Simulation summary

baddeleyite-type HfO2, Br dopant on an O site, charge +2, spin 1/2, on the O site with 3 Hf at a mean 2.08 Å, about C1 symmetry, nucleus: Hf with 7 O at 2.04 to 2.30 Å, 2.12 Å from the atom with the most spin by PBEsol on HSE06 geometries (remark: this charge is never the stable one; the isotropic part lacks core polarization) => ¹⁷⁷Hf Fermi contact hyperfine interaction -11.7 MHz, axial part (A∥ − A_iso)/2 of the ¹⁷⁷Hf hyperfine tensor -0.40 MHz